compound & symmetry & system & method & conduction band minimum below the vacuum level [eV] \\
\hline
Na3LiWO5 & P-1 & (100) surface, 10.4 Å film & HSE06 & 0.69 \\